Simulation summary

Within rev-vdW-DF2, the (111) face of niobium (Nb) (5.6 Å thick layer) is found to have a density of states N(E) averaged over approximately E_F ± 0.2 eV of 0.796 states/eV per atom.
Within DFT (LDA), PtZnAl4 (space group #97) is found to have a density of states N(E) averaged over approximately E_F ± 0.2 eV of 0.349 states/eV per atom.